[ωB97X-D3(BJ)] gaseous SiMe2(NEt2)⁺, singlet, cation of: (diethylamido)dimethylsilicon: net Hirshfeld charge on the Si atom = 0.63 e, Hirshfeld charge on each CH3 ligand = 0.07 e, Hirshfeld charge on the NEt2 ligand = 0.22 e
[HSE06] O vacancy with 2 added F atoms near the amorphous SiO₂/amorphous InGaZnO₄ interface, in the amorphous InGaZnO₄, 2.2 Å away from interface 2 (remark: one site in one model; not checked against measurements): energy released on binding 2 free F atoms at constant charge 0 = 9.00 eV
[ωB97M-V/SMD//B3LYP-D4] the first intermediate in the aqueous cleavage of the Sn-O bond of Sn(OH)3-OGa(OH)2(H2O) (a cluster model of an oxide of In, Ga, Zn or Sn, such as IGZO or ITO) by HCl, 3 further explicit waters, etchant at 1 mol/L, its parts already together, a path on which the metal first binds the new group; at this point: with the bond whole and a new group other than water on the metal: Sn-O Wiberg bond order (bond to the leaving group) = 0.60, IAO-derived charge of the tin center = 1.83 e, leaving-oxygen IAO charge = -1.00 e, Wiberg bond index of the newly formed Sn–Cl bond = 0.64
[RPBE//rev-vdW-DF2] reaction 3 Mo(C6H6)2(g) + 1/2 Si2H6(g) → Mo3Si(s) + 6 C6H6(g) + 3/2 H2(g) (remark: this method missed its lab check, putting depositions too far uphill): electronic contribution to the reaction energy = -6.87 eV, reaction free energy ΔG(T = 200 °C, pi = 1 bar for each gas) = -9.66 eV, reaction free energy ΔG(T = 300 °C, pi = 1 bar for each gas) = -10.23 eV, reaction free energy ΔG(T = 400 °C, pi = 1 bar for each gas) = -10.80 eV
[r2SCAN-D4//PBE0-D3(BJ)] gas-phase reaction BHI2 → BHI + I (remark: not checked against measurements): reaction enthalpy ΔrH at T = 298 K = 329.0 kJ/mol
[r2SCAN-D4//ωB97X-D3(BJ)] gas-phase ion-pair formation e⁻ + WO2(NMe2) → WO(NMe2)⁺ + O⁻ + e⁻ (remark: not checked against measurements; a ground state's spin is unsure): Eth (thermochemical, 0 K) = 13.33 eV
[RPBE//rev-vdW-DF2] adsorbed Ru(PF₃)₄ on Ru(0001) with preadsorbed N at 3.8 atoms/nm², in-plane cell area 1.59 nm² (remark: the same calculation in rev-vdW-DF2 missed its lab check on clean surfaces; an adsorbed state may be short-lived): formation energy referenced to solid Ru and gas-phase HF, PH₃ and H₂ = -4.54 eV, ΔE_ads relative to the clean surface (positive = weaker adsorption) = 0.63 eV
[transition-state theory on rev-vdW-DF2//r2SCAN+rVV10] H/Si(110) surface, H-covered everywhere but the reaction site, reaction AsH3(g) → AsH2* + H* (dissociative adsorption; AsH2 goes to the Si atom and H to the Ge atom) at two bonded surface atoms (bare Si and bare Ge), A = 1.25 nm² per surface cell (remark: r2SCAN+rVV10 missed its lab check on barriers): log10 k (s⁻¹) for barrier crossing from the adsorbed state, 800 °C = 10.5, log10 k (s⁻¹) for barrier crossing from the adsorbed state, 1000 °C = 10.8
[r2SCAN+rVV10] hydroxylated monoclinic ZrO2(-111), with 4.5 bridging OH per nm², reaction O-H* + HfCp2Cl2 → O-Hf(C5H5)Cl2* + CpH (HfCp2Cl2 = dichlorobis(cyclopentadienyl)hafnium), 1.33 nm² cell (remark: this method missed its lab check on barriers; a higher saddle may lie on the way; a lower path may exist; other bonds change too): transition-state energy referenced to the reactants at infinite separation = -0.46 eV, largest barrier from a minimum on the path itself = 1.41 eV
[HSE06 (partly with r2SCAN force constants) + T-matrix and Boltzmann transport] cubic boron monoarsenide, point defect Co_B, 1 × 10^20 defects per cm^3, each with charge -1 and 3 unpaired electrons, no phonon scattering by free carriers (remark: the same calculation in r2SCAN missed its lab check on dopants that give free carriers; leaves out scattering by the defect's spin or reorientation; from a small supercell, whose images affect the defect strongly): lattice thermal conductivity suppression (1 − κL/κL,0) at 300 K = 90 %, increase in thermal resistivity at 300 K = 5.7 m K/kW
[HISS] O vacancy near the amorphous HfO₂/amorphous In₂O₃ interface, 6.5 Å from interface 1 in a-In₂O₃, coordinated by 4 In (remark: one site in one model; shallow levels aren't counted; a lower structure may be missing): stable charge state across the a-In₂O₃ band gap = 2 e
[r2SCAN] Ti2AlC in P63/mmc, H migration by the interstitial mechanism, at the highest saddle for diffusion within the (001) plane, H next to 1 Al and 2 Ti: shortest H-Al interatomic distance = 1.69 Å, shortest H-Ti interatomic distance = 1.84 Å, shortest distance from H to any Al site of the undistorted host lattice = 1.51 Å, H hop length = 1.80 Å